LDA run on Pd7Fe [Fm-3m, cubic] finished: net moment = 0.62 μB per atom
HSE06 run on CaBaNH [P6_3mc, hexagonal], uniaxial strain ε = -1.2% along [0001] finished: mean electron mass = 2.46 electron masses
r2SCAN run on Pt10AlTiP2 [I4/mmm, tetragonal] finished: energy of formation = -0.69 eV per atom
PBEsol run on Cu2LuLaO4 [P-3m1, trigonal] (remark: doubtful) finished: hole mass (harmonic mean over directions) = 2.462 m_e